Q: What does r²SCAN give for SrZnF4 (space group P21/c)?
A: The unsigned quadrupole coupling constant (QCC) of Zn is 21.4 MHz and the frequency of the uppermost Zn NQR line is 5.73 MHz.

Q: What does r²SCAN+rVV10 give for RbHgAsSe3 (space group P21/m)?
A: The unsigned quadrupole coupling constant (QCC) of As is 91.8 MHz and the frequency of the uppermost As NQR line is 46.2 MHz.

Task: estimate the r²SCAN result for BaPd2Si (space group R-3m).
Answer: unsigned quadrupole coupling constant (QCC) of Pd 145 MHz, frequency of the uppermost Pd NQR line 43.5 MHz, electric field gradient Vzz at Si 3.01 ×10²¹ V/m² and quadrupole asymmetry parameter for silicon 0.00

Q: What does r²SCAN+rVV10 give for C2H7NO3S (space group P21/c)?
A: The unsigned quadrupole coupling constant (QCC) of S is 2.48 MHz and the frequency of the uppermost S NQR line is 1.33 MHz.

Task: estimate the r²SCAN+U result for CaMnF5 (space group C2/c).
Answer: unsigned quadrupole coupling constant (QCC) of Mn 54.7 MHz and frequency of the uppermost Mn NQR line 15.2 MHz

Task: estimate the r²SCAN+rVV10 result for C40H24F4N2O8Ru2 (space group P-1).
Answer: unsigned quadrupole coupling constant (QCC) of Ru 44.1 MHz and frequency of the uppermost Ru NQR line 13.1 MHz

Q: What does r²SCAN give for NZP-type RbZr2(PO4)3?
A: The unsigned quadrupole coupling constant (QCC) of Zr is 10.1 MHz, the frequency of the uppermost Zr NQR line is 3.04 MHz, the electric field gradient Vzz at P is -0.50 ×10²¹ V/m² and the quadrupole asymmetry parameter for phosphorus is 0.78.

Task: estimate the r²SCAN+rVV10 result for Tl2AgSbBr6 (space group P21/c).
Answer: unsigned quadrupole coupling constant (QCC) of Sb 11.6 MHz and frequency of the uppermost Sb NQR line 3.42 MHz

Q: What does r²SCAN+U give for Ca2CuO2Cl2 (space group I4/mmm)?
A: The unsigned quadrupole coupling constant (QCC) of Cu is 49.4 MHz, the frequency of the uppermost Cu NQR line is 24.7 MHz, the electric field gradient Vzz at O is 8.48 ×10²¹ V/m², the quadrupole asymmetry parameter for oxygen is 0.25, the unsigned quadrupole coupling constant (QCC) of O is 5.25 MHz and the frequency of the uppermost O NQR line is 1.56 MHz.

Task: estimate the r²SCAN result for Tl2CaHfO6 (space group R3).
Answer: unsigned quadrupole coupling constant (QCC) of Hf 577 MHz and frequency of the uppermost Hf NQR line 124 MHz

Q: What does r²SCAN+rVV10 give for NbO(N2H6)F5·H2O (space group Pnma)?
A: The unsigned quadrupole coupling constant (QCC) of Nb is 18.7 MHz and the frequency of the uppermost Nb NQR line is 2.96 MHz.

Q: What does r²SCAN give for CoNi3Rh3 (space group P63/m)?
A: The unsigned quadrupole coupling constant (QCC) of Ni is 5.44 MHz, the frequency of the uppermost Ni NQR line is 2.96 MHz, the electric field gradient Vzz at Rh is 1.48 ×10²¹ V/m² and the quadrupole asymmetry parameter for rhodium is 0.71.

Task: estimate the r²SCAN+rVV10 result for RbHgI3·H2O (space group Cc).
Answer: unsigned quadrupole coupling constant (QCC) of O 9.52 MHz and frequency of the uppermost O NQR line 2.61 MHz

Task: estimate the r²SCAN result for Sc2NbCo5B2 (space group P4/mbm).
Answer: unsigned quadrupole coupling constant (QCC) of Nb 7.16 MHz, frequency of the uppermost Nb NQR line 1.19 MHz, electric field gradient Vzz at B -0.15 ×10²¹ V/m², quadrupole asymmetry parameter for boron 0.53, unsigned quadrupole coupling constant (QCC) of B 0.144 MHz and frequency of the uppermost B NQR line 0.075 MHz

Task: estimate the r²SCAN result for orthorhombic Ca3AsN.
Answer: unsigned quadrupole coupling constant (QCC) of N 0.088 MHz and frequency of the uppermost N NQR line 0.085 MHz

Task: estimate the r²SCAN result for Sr2Pt4GaSn3 (space group P-4m2).
Answer: unsigned quadrupole coupling constant (QCC) of Ga 5.43 MHz and frequency of the uppermost Ga NQR line 2.72 MHz

Q: What does r²SCAN give for PrRu3B2 (space group P6/mmm)?
A: The unsigned quadrupole coupling constant (QCC) of B is 0.129 MHz and the frequency of the uppermost B NQR line is 0.065 MHz.

Task: estimate the r²SCAN result for KCa(CO3)F (space group P-6m2).
Answer: unsigned quadrupole coupling constant (QCC) of Ca 2.23 MHz, frequency of the uppermost Ca NQR line 0.479 MHz, electric field gradient Vzz at C 3.23 ×10²¹ V/m², quadrupole asymmetry parameter for carbon 0.00, electric field gradient Vzz at O 10.8 ×10²¹ V/m² and quadrupole asymmetry parameter for oxygen 0.88

Task: estimate the r²SCAN result for HfO(SO4) (space group Pnma).
Answer: unsigned quadrupole coupling constant (QCC) of S 1.88 MHz and frequency of the uppermost S NQR line 1.07 MHz

Task: estimate the r²SCAN result for BaPt4In4 (space group P42/nmc).
Answer: unsigned quadrupole coupling constant (QCC) of In 91.2 MHz and frequency of the uppermost In NQR line 14.9 MHz

Task: estimate the r²SCAN result for MnNiPtAl (space group I-4m2).
Answer: unsigned quadrupole coupling constant (QCC) of Ni 11.1 MHz, frequency of the uppermost Ni NQR line 5.54 MHz, electric field gradient Vzz at Al 0.07 ×10²¹ V/m², quadrupole asymmetry parameter for aluminum 0.00, unsigned quadrupole coupling constant (QCC) of Al 0.236 MHz and frequency of the uppermost Al NQR line 0.071 MHz

Task: estimate the r²SCAN+rVV10 result for C16H9NO2S (space group P-1).
Answer: unsigned quadrupole coupling constant (QCC) of S 26.8 MHz and frequency of the uppermost S NQR line 14.2 MHz

Task: estimate the r²SCAN result for LaSc2Cu4Al (space group R-3m).
Answer: unsigned quadrupole coupling constant (QCC) of Sc 22.3 MHz, frequency of the uppermost Sc NQR line 4.79 MHz, electric field gradient Vzz at Al -1.26 ×10²¹ V/m², quadrupole asymmetry parameter for aluminum 0.00, unsigned quadrupole coupling constant (QCC) of Al 4.47 MHz and frequency of the uppermost Al NQR line 1.34 MHz

Task: estimate the r²SCAN result for Ti2RuPt (space group Cmcm).
Answer: unsigned quadrupole coupling constant (QCC) of Ru 14.8 MHz and frequency of the uppermost Ru NQR line 4.33 MHz